{"compound": "a 4-atom Sn cluster on Si(100)-(2×1), with one H on each dimer atom", "system": "lowest flat-lying form", "method": "r2SCAN+rVV10", "shortest Sn-Sn distance in the cluster [Å]": 2.82, "shortest interatomic distance to H in the surface [Å]": 2.45, "Bader charge transfer from the cluster to the support (positive when the cluster loses electrons) [e]": 0.07, "Σm_Hirshfeld over the cluster atoms (spin only) [μB]": 0.0, "metal–support adhesion energy of the whole cluster, with the free cluster held in its adsorbed shape (positive if bound) [eV]": 0.52}
{"compound": "Sn_6/1T-SnS2 (monolayer)", "system": "energetically preferred flat adsorption geometry", "method": "r2SCAN+rVV10", "shortest Sn-Sn distance in the cluster [Å]": 3.05, "shortest interatomic distance to S in the surface [Å]": 2.54, "Bader charge transfer from the cluster to the support (positive when the cluster loses electrons) [e]": 3.14, "Σm_Hirshfeld over the cluster atoms (spin only) [μB]": 0.0, "metal–support adhesion energy of the whole cluster, with the free cluster held in its adsorbed shape (positive if bound) [eV]": 4.32}
{"compound": "5-atom tin cluster adsorbed on the α-cristobalite SiO2(101) surface bearing 2.4 trimethylsiloxy and 2.4 OH groups per nm²", "system": "energetically preferred flat adsorption geometry", "method": "r2SCAN+rVV10", "remark": "the flat form isn't level", "shortest Sn-Sn distance in the cluster [Å]": 2.77, "shortest interatomic distance to H in the surface [Å]": 3.03, "Bader charge transfer from the cluster to the support (positive when the cluster loses electrons) [e]": 0.09, "Σm_Hirshfeld over the cluster atoms (spin only) [μB]": 0.0, "metal–support adhesion energy of the whole cluster, with the free cluster held in its adsorbed shape (positive if bound) [eV]": 0.45}
{"compound": "tin cluster (n = 4) on a bare RuAl(110) substrate", "system": "lowest-energy 3D or upright configuration", "method": "GGA-PBEsol", "shortest Sn-Sn distance in the cluster [Å]": 2.91, "shortest interatomic distance to Ru in the surface [Å]": 2.53, "Bader charge transfer from the cluster to the support (positive when the cluster loses electrons) [e]": 0.49, "Σm_Hirshfeld over the cluster atoms (spin only) [μB]": 0.0, "metal–support adhesion energy of the whole cluster, with the free cluster held in its adsorbed shape (positive if bound) [eV]": 9.07}
{"compound": "clean W-terminated WC(0001) surface with an adsorbed Sn_4 cluster", "system": "lowest-energy 3D or upright configuration", "method": "r2SCAN+rVV10", "shortest Sn-Sn distance in the cluster [Å]": 2.89, "shortest interatomic distance to W in the surface [Å]": 2.65, "Bader charge transfer from the cluster to the support (positive when the cluster loses electrons) [e]": -0.24, "Σm_Hirshfeld over the cluster atoms (spin only) [μB]": 0.0, "metal–support adhesion energy of the whole cluster, with the free cluster held in its adsorbed shape (positive if bound) [eV]": 9.06}